Simulation summary

Compound & System & Functional & Remark & Distance from Ni to its nearest bonded Si neighbour [angstrom] & Maximum Ni–Si bond length [angstrom] & Surface–adsorbate Ni–F bond length [angstrom] \\
\hline
bare NiSi(010), in the setting Pnma, whose b is the shortest axis & surface Ni atom (bonded to 4 Si, and to F of the adsorbate; 0.2 Å above the adsorbate-free surface's top heavy atom) beside reacted MoF6 (split into F4Mo (on Ni and Si) and 2 × F (on Si)), coverage 0.89 per nm² & r2SCAN+rVV10 & the thin slab distorts; the surface is metastable, as it has a lower form; other products may be lower & 2.28 & 2.42 & 2.06 \\